Calculated properties

F6MgMnRb2 (No. 123), +0.5% (001) biaxial strain by DSH (remark: not the ground state) => net magnetization 0.50 μ_B/atom
Ir3Co (I4/mmm), -2% uniaxial strain along [001] by DFT (PBEsol) => net magnetization 0.32 μ_B/atom